Cd5 S1 Se1 Te3 (space group R3m) by r²SCAN -> hole eff. mass (directional harmonic avg.) 0.231 m₀
Sb$_{4}$SiSe$_{7}$S (space group R3m, rhombohedral) by PBEsol+D3 -> hole eff. mass (directional harmonic avg.) 0.493 m₀, excess enthalpy over a mechanical mixture of F$\bar{4}$3m Sb$_{4}$SiSe$_{8}$ and F$\bar{4}$3m Sb$_{4}$SiS$_{8}$ -6.918 meV atom⁻¹